Calculated properties

PBEsol run on InGa2Al2N5 (space group R3m) (remark: doubtful) finished: static dielectric constant κ = 10.5
revPBE+U+D4 run on Mg2ZnO3 (space group P-3m1), +2% equibiaxial strain in (0001) finished: static dielectric constant κ = 9.0
r2SCAN run on CdBe4S3Se2 (space group R3m) finished: static dielectric constant κ = 8.1
PBE run on hexagonal LiIO3, -2% equibiaxial strain in (0001) finished: static dielectric constant κ = 8.3; vs expt.: unstrained LiIO3 (P63): static permittivity = 6.6 (for longitudinal-wave transducer element)
PBE run on Al2AsP (space group P3m1), (10-10)-plane biaxial strain: +3%, cell clamped out of plane finished: static dielectric constant κ = 11.6
PBEsol run on zinc-blende SiGe, (001)-plane biaxial strain: +1.6%, cell clamped out of plane (remark: doubtful) finished: static dielectric constant κ = 15.7
PBEsol run on YAlO3 (space group R-3c) (remark: doubtful) finished: static dielectric constant κ = 56.5; vs expt.: YAlO3 (phase not stated): static permittivity = 16 (77 K, at 10 GHz)
r2SCAN run on InPS4 (space group I-4), +1.5% biaxial strain in the (100) plane finished: static dielectric constant κ = 8.4
PBEsol run on YAl3N4 (space group Cm), on the lattice of InAl3N4 finished: static dielectric constant κ = 10.2
PBEsol run on HfTi3O8 (space group C222) (remark: doubtful) finished: static dielectric constant κ = 69.9
PBE run on Al4As3Sb (space group Pmm2) (remark: doubtful) finished: static dielectric constant κ = 12.4
PBEsol run on Li3BiS3 (space group R3c), lattice parameters set to Li3BiSe3 values finished: static dielectric constant κ = 11.7